Calculated properties

Formula & Case & Theory & r(C-Zr) at the TS, bond formed [Å] & r(Al-F) at the TS, bond formed [Å] & r(Al-C) at the TS, bond broken [Å] & r(F-Zr) at the TS, bond broken [Å] & Lower bound on the imaginary frequency of the first-order saddle point [cm^-1] \\
\hline
β-ZrF4(100) & ligand transfer F* + AlCl(CH3)2 → CH3* + AlFCl(CH3), which hands CH3 to a top Zr atom (originally bonded to 6 F; already with 1 CH3 in place of as many F), 1.54 nm² cell & r2SCAN+rVV10 & 2.36 & 1.77 & 2.38 & 2.26 & 135 \\